Calculated properties

HSE06 ΔSCF on r2SCAN+rVV10 geometries gives a surface O atom (bonded to Si, and to Zr of the adsorbate; 0.6 Å below the adsorbate-free surface's top heavy atom) beside reacted Zr(NEtMe)4 (split into C9H24N3Zr (on O and Si) and C3H8N (on Si)) on dried a-SiO$_{2}$ slab with a free OH coverage of 1.4 nm⁻² and strained Si exposed at the surface (areal coverage of 0.69 per square nanometer) (remark: its lab check passed, but had no case like this; one small patch, and a learned potential made the glass; the surface is metastable, as it has a lower form; other products may be lower) an O 1s binding energy (referenced to the vacuum level of the adsorbate-free surface, calibrated to one measured line) of 535.90 eV and an O 1s BE shift from the substrate signal of -2.26 eV.
PBEsol ΔSCF on r2SCAN+rVV10 geometries predicts that a surface O atom (bonded to H and Hf, and to Al of the adsorbate; donating an H bond to O; 0.1 Å below the adsorbate-free surface's top heavy atom) beside the adsorbed product of the step O-H* + AlEt3 → O-AlEt2* + C2H6 on amorphous HfO$_{2}$ with 6.7 OH groups/nm² (areal coverage of 0.84 per square nanometer) (remark: its lab check passed, but had no case like this; one small patch, and a learned potential made the glass; the product may have lower forms) has an O 1s binding energy (referenced to the vacuum level of the adsorbate-free surface, calibrated to one measured line) of 536.08 eV and an O 1s BE shift from the substrate signal of 1.57 eV.